First-principles data

1. Ba2CuO3 (Immm), (001) surface, 6.5 Å film: PBEsol mean nearest-neighbour (NN) spacing 2.184 Å, distance between the top and bottom atomic planes of the slab 3.805 Å, shortest interatomic distance d_min 1.896 Å
2. ordered HgS0.5Te0.5(11-20) (R3m), 8.7 Å slab: LDA mean nearest-neighbour (NN) spacing 2.540 Å, distance between the top and bottom atomic planes of the slab 7.444 Å, shortest interatomic distance d_min 2.470 Å
3. hexagonal cadmium(II) telluride(11-20) (P6_3mc), 6.9 Å slab: PBEsol mean nearest-neighbour (NN) spacing 2.754 Å, distance between the top and bottom atomic planes of the slab 4.931 Å, shortest interatomic distance d_min 2.734 Å
4. Ga5P3As2 (R3m), (11-20) surface, 5.9 Å film: PBE mean nearest-neighbour (NN) spacing 2.387 Å, distance between the top and bottom atomic planes of the slab 4.569 Å, shortest interatomic distance d_min 2.345 Å